crystal & space group & system & method & remark & result \\
\hline
tetragonal FeNi$_{6}$Zn & #123 & neutral V$_{\mathrm{Ni}}$ (next to 2 Fe, 8 Ni and 2 Zn), pure-element reservoirs, 32-atom supercell & DFT-r2SCAN & doubtful: it includes the strain energy of another functional's geometry & formation energy 1.68 eV \\
tetragonal MgAg$_{2}$SnTe$_{4}$ & #82 & Cd$_{\mathrm{Ag}}$ (site 2 of 2), 1 of 8 replaced & BEEF-vdW & doubtful: it includes the strain energy of another functional's geometry & substitution energy -0.47 eV \\
tetragonal Ti$_{2}$Ir$_{2}$Co$_{2}$GaAl & #115 & - & PBEsol+DMFT & - & largest lasting moment of a d shell in the paramagnet 0.690 μB; largest instantaneous moment of a d shell 1.545 μB \\
cubic MgZrPtAg(110) & #216 & 7.0 Å thick & DFT (LDA) & - & work function 3.86 eV \\
rhombohedral MgSc$_{2}$GeO$_{6}$ & #146 & neutral Mg$_{\mathrm{Sc}}$ (site 1 of 2), pure-element reservoirs, 40-atom supercell & MACE-MPA-0 (machine-learned potential) & - & formation energy 3.40 eV \\
Sn3GeSi2N8 & R3m & P substituting for N (next to 2 Si and 2 Sn), 1 in 16 & r²SCANh & doubtful & computed widest gap near the Fermi level 0.567 eV; computed gap between filled and empty levels 0.567 eV \\
monoclinic CaAgGe$_{2}$(010) & #11 & 6.4 Å thick & DFT-r2SCAN & - & surface energy 0.74 J/m² \\
hexagonal Li$_{6}$AsSb(11$\bar{2}$0) & #187 & 4.5 Å thick & DFT-HSE06 & - & ionization potential 3.68 eV \\
tetragonal FeRh$_{2}$Al$_{3}$ & #123 & - & WC & - & density of states within about 0.2 eV of the Fermi level 0.567 states/eV per atom \\
orthorhombic TiPtPd & #62 & neutral Ti$_{\mathrm{Pd}}$, pure-element reservoirs, 24-atom supercell & DFT-PBEsol & - & formation energy 0.39 eV \\
willemite-II Si$_{3}$N$_{4}$ & - & neutral V$_{\mathrm{Si}}$, periodic cell with 28 atoms & r²SCAN+D3(BJ) & - & net spin moment of the cell 4 μB; largest spin moment on one atom 0.273 μB \\
orthorhombic TaIr$_{5}$(010) & #65 & 17.4 Å thick & vdW-DF-cx & doubtful: it includes the strain energy of another functional's geometry & surface energy 3.23 J/m² \\
trigonal HfMo$_{2}$O$_{8}$ & #164 & - & r²SCAN+rVV10 & - & lattice constant a 5.884 Å; lattice constant c 5.517 Å; density 5.004 g/cm³; mean distance to the nearest neighbour 1.782 Å; mean spacing of the layers 5.517 Å \\
SrAu2P & I-4m2 & - & DFT-PBEsol & - & lattice constant a 4.349 Å; lattice constant c 9.464 Å; density 9.509 g/cm³; mean distance to the nearest neighbour 2.590 Å; shortest distance between two atoms 2.382 Å \\
MgAg6Bi & P-6m2 & - & DFT-r2SCAN & - & density of states within about 0.4 eV of the Fermi level 0.324 states/eV per atom \\
tetragonal LiScF$_{4}$(001) & #88 & 10.0 Å thick & r²SCAN+rVV10 & - & surface energy 0.68 J/m² \\
cubic TaCo$_{4}$Cu & #216 & Li$_{\mathrm{Cu}}$, 1 of 4 replaced & DFT (LDA) & - & density of states within about 0.4 eV of the Fermi level 1.506 states/eV per atom; spin polarisation near the Fermi level -14.51 %; net spin moment of the cell 3.262 μB; largest spin moment on one atom 0.293 μB \\
monoclinic GeSi$_{3}$C$_{3}$Sn & #6 & Bi$_{\mathrm{Sn}}$, 1 of 4 replaced & DFT-r2SCAN & - & lattice constant a 5.778 Å; lattice constant b 3.293 Å; lattice constant c 5.958 Å; mean distance from the doped site to its 4 nearest neighbours 2.461 Å; change in volume per atom 1.552 % \\
monoclinic Sr$_{2}$PtZn(100) & #11 & 17.3 Å thick & DFT-PBEsol & - & computed band gap 0.00 eV \\
triclinic Ge$_{2}$Si & #1 & - & DFT-PBEsol & - & computed gap between filled and empty levels 0.143 eV \\
tetragonal HfTiMoCu(110) & #99 & 9.1 Å thick & DFT-HSE06 & - & work function 4.40 eV \\
Ti3In & Pm-3m & (111) surface, 7.1 Å film & DFT-HSE06 & doubtful: it includes the strain energy of another functional's geometry & surface energy 1.86 J/m² \\
tetragonal CaCuPtGe$_{2}$ & #119 & neutral V$_{\mathrm{Ca}}$, pure-element reservoirs, 25-atom supercell & DFT-r2SCAN & - & formation energy 3.50 eV \\
filled skutterudite Co$_{4}$SnSb$_{12}$ & - & Rh$_{\mathrm{Co}}$, 1 of 8 replaced & vdW-DF3-opt2 & - & density of states within about 0.4 eV of the Fermi level 0.360 states/eV per atom \\